Within HSE06 on r2SCAN geometries, an O atom (neighbours Ga at 1.94 Å (which has 5 O), Ga at 1.99 Å (5 O), In at 2.24 Å (5 O), In at 2.30 Å (6 O); 1.74 Å from the defect) at an O vacancy (charge +2; the missing O was bonded to 3 Ga; nearest metals Ga at 1.7 Å, Ga at 2.1 Å, Ga at 2.7 Å, Ga at 2.7 Å and In at 3.3 Å) in non-crystalline InGaZnO4 formed by cooling at 3 kelvin per picosecond (remark: such values missed their lab check; a learned potential made the glass; includes a lasting rearrangement of the glass) is found to have a NQCC C_Q for ¹⁷O of 3.18 MHz and an EFG asymmetry parameter η of 0.58.
Interstitial chlorine in Pt2Al3 (space group P-3m1) was studied in RPBE (remark: not checked against measurements; a host atom left its site as it relaxed), where its ΔEf relative to the most stable Cl site (Pt-rich limit set by E_f = 0 for a native defect) equals 0.36 eV, its ΔEf relative to the most stable Cl site (Al-rich limit set by E_f = 0 for a native defect) equals 2.15 eV and its relative formation energy of Cl (most stable site = 0) at chemical potentials midway between the two limits equals 0.98 eV.
Within r2SCAN on HSE06 geometries, oxygen-site phosphorus in m-HfO2 (charge +2, spin 1/2, on the O site with 3 Hf at a mean 2.08 Å, about C1 symmetry, nucleus: O with 1 P at 1.69 Å and 3 Hf at 2.20 to 2.26 Å, 1.69 Å from the atom with the most spin) (remark: this charge is never the stable one; in a test radical the isotropic part was over 25% off the all-electron value) is found to have an isotropic hyperfine parameter a for ¹⁷O of -21.9 MHz and an axial component of the ¹⁷O hyperfine tensor, (A∥ − A_iso)/2 of -11.1 MHz.
A Zn atom (bonded to 4 O; to 5 O without the defect; 3.58 Å from the defect) at interstitial H (charge +1; as a hydroxyl; nearest metals Zn at 2.4 Å, In at 2.7 Å, Ga at 2.8 Å, In at 2.8 Å and Zn at 3.0 Å) in amorphous mixed oxide of indium, gallium and zinc in the atomic proportions 5:1:3 was studied in DFT-r2SCAN (remark: not checked against measurements; a learned potential made the glass; without the cell's charged background, about 0.2 eV higher per unit of positive charge; with the core hole its sign may differ), where its initial-state Zn 1s binding energy relative to the average for zinc in the defect-free film equals -0.07 eV and its initial-state Zn 1s core-level binding energy shift relative to the same atom in the defect-free structure equals 0.11 eV.